Computed values

| Crystal | System | Method | Remark | Result |
|---|---|---|---|---|
| pair of neutral Ni and Mo atoms in vacuum | lowest state found, φ defined by V(r) = (Z_1Z_2e²/4πε_0r)φ(r) | scalar-relativistic r2SCAN | not checked against measurements | screening function (2 Å apart) -0.000122; screening function (2.2 Å apart) -0.000179 |
| aqueous oxidation of the Si-Si bond of Si(OSiH3)3-SiH3 (a cluster model of silicon under its native oxide) by H2O2 | oxidation by a one-step mechanism, 1 mol dm⁻³ etchant, 3 explicit water molecules added | LC-ωPBE-D3(BJ)/SMD//B3LYP-D4 | this method missed its lab check; the change with temperature is unreliable | log10 of the Eyring rate per bond in s⁻¹ (80 °C, 1 mol/L of etchant) -8.9 |